r²SCAN with HSE06 band edges run on Cu2MgSiSeS3 in Cm, N on Se's site (remark: further charges may be stable) finished: zero phonon line (electron capture at charge 0) = 2.07 eV, relaxation energy (electron capture at charge 0) = 0.18 eV, mean phonon energy (electron capture at charge 0) = 53 meV, classical barrier to nonradiative capture (electron capture at charge 0) = 4.95 eV, emission peak if radiative (electron capture at charge 0) = 1.89 eV, emission width at 300 K (electron capture at charge 0) = 0.26 eV
r²SCAN run on CuAu-ordered GaAlN2 finished: energy of formation = -1.13 eV/atom